## amino-functionalized HfO2(001) (monoclinic phase, μ-NH2 coverage 3.8/nm², μ-OH coverage 3.8/nm²), MoOCl4 adsorbed, cell footprint 1.06 nm²
r²SCAN+rVV10 results
remark: not checked against measurements; the slab has a lower form
adsorption energy of the intact molecule, negative when bound: -1.33 eV